compound; space group; case; functional; remark; work function [eV]
AgIn4; No. 87; (001)-oriented surface, 9.8 Å slab; N12; doubtful: the cells may differ in a second way, such as a distortion that only some of them made, so their differences needn't come from the stated change; 3.62
IrRh2In3; -; (010) film, approximately 13 Å thick, {110} in cubic notation; r²SCAN; -; 4.67
NbV2; No. 194; (10-10)-oriented surface, 4.4 Å slab; HSE12s; -; 4.03
TiWB2; No. 38; (110)-oriented surface, 4.4 Å slab; HSE06; -; 4.56
TaNb2W2Mo; No. 65; (010)-oriented surface, 11.4 Å slab; PBEsol; -; 4.70
Ti3VC3; Cmcm; (001) surface, 6.5 Å film; HSE06; -; 3.97
Zr2NbBi; No. 123; (110)-oriented surface, 7.8 Å slab; AM05; -; 3.68
SrMgLaIn; P4mm; (110) surface, 13.9 Å film; PBEsol; -; 3.16
ZrRuAl; No. 63; (100)-oriented surface, 8.2 Å slab; optPBE-vdW; -; 4.47
Hf4NbZn5; No. 123; (101)-oriented surface, 6.5 Å slab; PBEsol; -; 4.12
Pd4Cu3Ga2; -; (10-10) film, about 7 Å thick (on the ordered crystal's own axes), with Ag for the outermost Cu; mTASK; -; 3.80
CaY2Au2CuIn3; No. 38; (110)-oriented surface, 3.6 Å slab; PBEsol; -; 3.25
Ni2Sn3; No. 167; (0001)-oriented surface, 10.9 Å slab; r²SCAN; -; 4.03
Ti2NiAl; No. 139; (100)-oriented surface, 8.2 Å slab; LDA; -; 4.14
NiCuSn6; No. 148; (10-10)-oriented surface, 8.9 Å slab; LDA; doubtful: the cells may differ in a second way, such as a distortion that only some of them made, so their differences needn't come from the stated change; 4.20
PdCu2Sn4; No. 166; (10-11)-oriented surface, 3.7 Å slab; PBEsol; -; 4.52